SrHfPb2O6 (space group P4mm) was studied in SevenNet-l3i5 (machine-learned potential), where its ΔE_f equals -2.11 eV atom⁻¹.
cubic CoCuNiW (space group F-43m) was studied in r2SCAN (remark: doubtful), where its net magnetic moment μ equals 0.49 Bohr magnetons per atom.
Within DD-PBE0, CdI2-type germanium disulfide is found to have a calculated min. direct gap of 1.895 eV.
trigonal ordered Ga0.5Al0.5Se0.875S0.125 (space group P3m1) (biaxially strained by +4.5% in the (0001) plane) was studied in HSE06+D3, where its out-of-plane strain ε_⊥ for the (0001) orientation equals -2.480 %.
orthorhombic Co2GeMoSi2Ti3 (space group Imm2) was studied in r2SCAN, where its volume per atom equals 13.7 Å^3/atom.
monoclinic CrN4Sc3 (space group P2/c) (constrained to the Sc3MoN4 lattice) was studied in PBEsol, where its density of electronic states g(E) within roughly 0.4 eV on either side of the Fermi level equals 0.236 states/eV per atom, its spin polarization around the Fermi energy equals 60.46 % and its max. atomic spin moment m_s equals 2.439 μ_B.
monoclinic AuRhS2 (space group P2/c) was studied in r2SCAN, where its shear sound speed (polycrystalline) equals 2.193 km s⁻¹ and its Θ_D (elastic) equals 277.5 K.
Within PBEsol+U, trigonal CrF6Ga (space group P3) (remark: doubtful: it includes the strain energy of another functional's geometry) is found to have a relative energy vs. R-3 ordering of 0.118 meV atom⁻¹.
Within HSE03, tetragonal CCuMnSc2 (space group P4/mmm) (remark: not the ground state) is found to have a calculated band gap of 0.00 eV.
Ge3S2Se2Te2 (space group P3m1) was studied in HSE06+D3(BJ) (remark: doubtful: it includes the strain energy of another functional's geometry), where its ΔE_f equals -0.10 eV atom⁻¹.
Within r2SCAN+D3(BJ), triclinic C32H34N2O2S2 (space group P-1) is found to have a ΔE_f of -0.15 eV atom⁻¹.
orthorhombic Bi2FeO6 (space group Pnnm) was studied in PBEsol+DMFT, where its largest long-lived d-shell local moment in the paramagnetic state equals 2.619 μ_B and its largest equal-time local magnetic moment of any d shell equals 2.947 μ_B.
orthorhombic HfInZr6 (space group Amm2) (+1.6% axial strain along [001] at fixed cross-section) was studied in r2SCAN+SOC, where its density of electronic states g(E) within roughly 0.4 eV on either side of the Fermi level equals 1.173 states/eV per atom.
tetragonal Br2Cl4CsMnTl (space group I-4m2) was studied in PBEsol+DMFT, where its calculated band gap equals 1.42 eV.
Rb2O8IBr (space group I-4m2) was studied in PBEsol, where its hole effective mass m_h* harmonically averaged over directions equals 3.799 m0.
Within HISS, rhombohedral ordered ZnSn0.5Si0.5O3 (space group R3) is found to have a volume per atom of 9.6 Å^3/atom.
Within r2SCAN, orthorhombic CaIn6Ni2Pd2 (space group Amm2) is found to have a crystallographic density D_x of 8.115 g cm⁻³, a nearest-neighbor distance averaged over all atoms of 2.716 Å, an a-axis lattice constant of 4.259 Å, a b-axis lattice constant of 7.630 Å, a c-axis length of 13.34 Å and an avg. 1NN shell distance (In site) of 2.989 Å.
Within PBEsol, triclinic Cl3CoIMg (space group P1) is found to have a crystallographic density D_x of 2.862 g cm⁻³, a nearest-neighbor distance averaged over all atoms of 2.302 Å, an a-axis lattice constant of 5.843 Å, a b-axis lattice constant of 6.123 Å, a c-axis length of 6.469 Å and a mean bond length between the Mg site and its 4 nearest neighbours of 2.454 Å.
SnTe (space group P63/mmc) was studied in r2SCAN-L, where its density of electronic states g(E) within roughly 0.2 eV on either side of the Fermi level equals 0.141 states/eV per atom.
Within r2SCAN, orthorhombic ordered HgSe0.6Te0.4 (space group Imm2) is found to have an a-axis lattice constant of 4.497 Å, a b-axis lattice constant of 22.46 Å, a c-axis length of 6.324 Å, a crystallographic density D_x of 7.775 g cm⁻³, a nearest-neighbor distance averaged over all atoms of 2.707 Å and a shortest bond length from Hg to its first coordination sphere of 2.671 Å.
Within TM, Ti3Se5 (space group C2/c) is found to have a calculated band gap of 0.00 eV.
Within MACE-MPA-0 (machine-learned potential), MgMnIrPt (space group F-43m) (remark: not the ground state) is found to have a lowest zone-center optical phonon frequency (negative if imaginary) of 135.9 1/cm.
Within r2SCAN, B2 CoAl (space group Pm-3m) is found to have a volume per atom of 11.2 Å^3/atom.
Within PBEsol, orthorhombic uranium trioxide (space group P212121) ([100]–[010] shear strain: +1.8%) is found to have a static relative permittivity of 27.4.